Simulation summary

* BeGeAs2 (I-42d): HSE06 with spin–orbit coupling n_i at 600 K 3e+14 per cm³, n_i at 900 K 3.1e+16 per cm³